When cubic Ca6ZrSe8 (No. 225) ((111) biaxial strain, ε = +1.2%) is calculated with r2SCAN, the frequency of the lowest Γ-point optical mode (negative values denote imaginary frequencies) is 77.51 cm⁻¹, the average electronic part of the relative permittivity is 5.305 and the polarization-averaged long-wavelength refractive index is 2.303.

We ran r2SCAN on monoclinic ScInZn2Rh2O8 (No. 12) and found that its effective mass of electrons is 0.55 mₑ.

When Ga2Se3 (Cc) is measured, the band gap is 1.98 eV (β, 300 K, electrical). When monoclinic digallium triselenide is calculated with OFR2, the calculated VBM–CBM gap is 1.35 eV.

We ran PBEsol on orthorhombic MoPt2 (No. 71) (uniaxial ε_[100] = -1.5%, ε⊥ = 0) and found that its electronic density of states near the Fermi level (within about 0.2 eV) is 0.598 states/eV per atom, its average vF is 5.447 10⁵ m/s, its strain energy is 5.631 meV per atom and its uniaxial tensile stress (negative in compression) is -8.445 GPa.

We ran r2SCAN on hexagonal Ti3Cu4Ga2 (No. 189) and found that its formation energy is -0.27 eV atom⁻¹.

When In2BiSbSe4 (P2/m) (+1.6% biaxial strain in the (001) plane) is calculated with LDA, the frequency of the lowest Γ-point optical mode (negative values denote imaginary frequencies) is 37.23 cm⁻¹.

We ran PBEsol+U on anti-ThCr2Si2-type Gd2BiO2 (+1% uniaxial strain parallel to [001]) and found that its calculated VBM–CBM gap is 0.00 eV.

We ran PBEsol on Y3Au2Ge (P4/mmm) and found that its bulk modulus K is 89 GPa.

When orthorhombic Ag2HgSiS2Se2 (No. 42) is calculated with HSE06, the calculated VBM–CBM gap is 1.09 eV.

We ran optPBE-vdW on tetragonal MgLaGe2 (No. 123) and found that its frequency of the lowest Γ-point optical mode (negative values denote imaginary frequencies) is 49.21 cm⁻¹.

When orthorhombic TeSe3O8 (No. 40) (-3% uniaxial strain parallel to [010]) is calculated with SCAN+rVV10, the strain energy is 1.793 meV per atom and the uniaxial tensile stress (negative in compression) is -1.115 GPa.

When tetragonal NbPt6Sn (No. 123) is calculated with PBEsol, the formation energy is -0.52 eV atom⁻¹.

We ran r2SCAN on cubic BaSrAuP (No. 216) and found that its atomic volume is 28.6 Å^3/atom.

We ran BLYP on trigonal SrIr2O6 (No. 162) (+1.8% [11-20]/[1-100] shear strain) and found that its electronic density of states near the Fermi level (within about 0.2 eV) is 0.871 states/eV per atom, its near-EF spin polarization is 2.34 % and its max. atomic spin moment ms is 0.175 Bohr magnetons.

When cubic MgSc2Al (No. 225) is calculated with r2SCAN, the elastic constant C44 is 80.49 GPa, the VRH Poisson's ratio is 0.224, the polycrystalline P-wave velocity is 6.785 km/s, the speed of sound (shear waves, polycrystal) is 4.049 km/s and the elastic Debye temperature θD is 485.2 K.

We ran rSCAN on tetragonal LaYInGa (No. 99) and found that its atomic volume is 26.6 Å^3/atom.